DFT results

We ran HISS on a substitutional beryllium impurity at the silicon site (Be_{Si}) in alpha-quartz silica (P3221) (net spin moment: 0 μB for charge 0, 1 μB for charge -1) (remark: the spin is unsure; a lower electronic state was found; one vibration describes it poorly; from an extrapolated curve; such barriers missed their lab check, and real ones can be far lower) and found that its classical barrier to electron trapping by the defect in charge state 0, from configuration-coordinate curves is 0.03 eV.
When Mo(CO)6 adsorbed on a full inhibitor layer of 1-hexyne (bound by BuCCH → C6H9* + ½ H2; 5.9 per nm²), less one molecule per cell, on clean (110) surface of molybdenum (10 Pa gas pressure, 1.54 nm² cell) is calculated with transition-state theory on rev-vdW-DF2//r²SCAN+rVV10 (remark: not checked against measurements; with estimated vibrations), the common logarithm of the fraction of sites occupied by the intact molecule at equilibrium at 250 °C, disregarding reactions is -10.0.
We ran LAK on r²SCAN geometries on the 24 Zn atoms in low-density amorphous structure of InGaZnO4 at 5.53 grams per cubic centimetre (defect-free, melt-quenched sample 7) (remark: such values missed their lab check; a learned potential made the glass) and found that its average absolute nuclear quadrupole coupling constant C_Q of ⁶⁷Zn across all sites is 22.7 MHz, its mean absolute value of C_Q (e²qQ/h) for ⁶⁷Zn in the 21 ZnO4 polyhedra is 22.7 MHz and its mean absolute value of C_Q (e²qQ/h) for ⁶⁷Zn in the 3 ZnO5 polyhedra is 22.5 MHz.
When the reaction MoF6 → MoF5* + F* on clean (0001) surface of ruthenium (10 Pa gas pressure, 1.01 nm² cell) is calculated with transition-state theory on r²SCAN+rVV10 (remark: this method missed its lab check on sticking probabilities), the base-10 logarithm of the per-site net rate in s⁻¹ at 150 °C, assuming no competing reactions is 4.2, the base-10 logarithm of the per-site net rate in s⁻¹ at 250 °C, assuming no competing reactions is 4.2, the base-10 logarithm of the per-site net rate in s⁻¹ at 350 °C, assuming no competing reactions is 4.1 and the base-10 logarithm of the per-site net rate in s⁻¹ at 450 °C, assuming no competing reactions is 4.0.
We ran transition-state theory on rev-vdW-DF2//r²SCAN+rVV10 on the reaction O-H* + HfI4 → O-HfI3* + HI at a full inhibitor layer of trimethoxy(propyl)silane (bound by Si(nPr)(OMe)3 + H* → SiC5H13O2* + CH4O; 2.5 per nm²) on a-HfO2 with an OH site density of 6.7 sites/nm² (10 Pa gas pressure, 1.19 nm² cell) (remark: not checked against measurements; an unconfirmed saddle; one patch of a glass that a learned potential made; the separated products may be too high; with estimated vibrations) and found that its base-10 logarithm of the per-site net rate in s⁻¹ at 150 °C, assuming no competing reactions is -9.6, its base-10 logarithm of the per-site net rate in s⁻¹ at 250 °C, assuming no competing reactions is -8.2 and its base-10 logarithm of the per-site net rate in s⁻¹ at 350 °C, assuming no competing reactions is -7.1.
We ran r²SCAN+rVV10 on Sc-doped layered hexagonal GaN (66.7% of cation sites, layers held flat) (stress-free, Sc32Ga16N48 SQS supercell, one configuration) and found that its volume per cation site is 24.99 Å^3 and its c/a ratio is 1.255.
When a substitutional silver dopant (Ag_{Si}) in diamond cubic silicon (charge -1, spin 1, about C3v symmetry, nucleus: Si with 4 Si at 2.36 Å, 5.94 Å from the atom with the most spin, mean of 6 alike) is calculated with HSE06 (remark: the ground state is unsure; the isotropic part lacks core polarization), the ²⁹Si principal hyperfine coupling constant (smallest in magnitude) is -10.8 MHz, the middle principal silicon-29 HFC value by magnitude is -11.2 MHz and the ²⁹Si HF tensor principal value A_ii (largest in magnitude) is -17.5 MHz.
When Cu at the coincidence interface of Ru(0001) with N-terminated wurtzite AlN(000-1) (one solute atom per 0.76 nm², matched at 4:3 surface cells, rotated by 30°, AlN strained by 0.5% and 0.5%) is calculated with PBEsol (remark: the same calculation in r2SCAN missed its lab check; an idealized interface, with no sites tried inside the AlN), the Δ(2γ_int) per solute atom in the Rice-Wang model, solute on the Ru fracture surface (negative = embrittling) is -0.30 eV.
When interstitial tungsten (W_{i}) in zinc-blende indium phosphide (F-43m) (μ_i = μ_i(pure element) for every species) is calculated with r²SCAN+rVV10 with HSE06 band edges (remark: a lower state may be missing; not checked against measurements), the formation energy (E_F = E_g/2) is 4.91 eV and the stable charge state q at midgap E_F is 2 e.
We ran PBE0-D3(BJ)/SMD//B3LYP-D4 on the reaction of SiF3(CH3) with HF in water to give CH4 and SiF4 (1 M in pure H2O, no dissociation, no explicit solvent waters) (remark: checked against only a few measurements; the continuum hydrates HF too weakly) and found that its reaction free energy at 25 °C is -87.0 kJ/mol.